Simulation summary

At the r²SCAN on HSE06 geometries level, a P-for-N substitution in wurtzite gallium nitride [#186] (charge +1, spin 1/2, about C1 symmetry, nucleus: Ga with 3 N at 1.91 to 1.93 Å and 1 P at 2.25 Å, 2.25 Å from the atom with the most spin) (remark: the isotropic part lacks core polarization; in a test radical the isotropic part was over 25% off the all-electron value) shows an isotropic hyperfine parameter a(⁶⁹Ga) of -57.8 MHz and a ⁶⁹Ga anisotropic hyperfine parameter b (A∥ = a + 2b) of 7.97 MHz. At the PBEsol on HSE06 geometries level, a Mg-for-Ga substitution in beta-gallium oxide [#12] (charge 0, spin 1/2, on the Ga site with 6 O at a mean 2.00 Å, about C1 symmetry, nucleus: Ga with 6 O at 1.93 to 2.09 Å, 2.09 Å from the atom with the most spin) (remark: the isotropic part lacks core polarization) shows an isotropic hyperfine parameter a(⁶⁹Ga) of -39.1 MHz and a ⁶⁹Ga anisotropic hyperfine parameter b (A∥ = a + 2b) of 0.35 MHz. At the DFT-HSE06 level, a N interstitial in IGZO [#10] (Ga and Zn ordered in rows, charge +2, spin 1/2, about Cs symmetry, nucleus: Ga with 5 O at 1.83 to 2.09 Å, 2.47 Å from the atom with the most spin) (remark: the isotropic part lacks core polarization) shows an isotropic hyperfine parameter a(⁶⁹Ga) of -19.2 MHz and a ⁶⁹Ga anisotropic hyperfine parameter b (A∥ = a + 2b) of -0.59 MHz.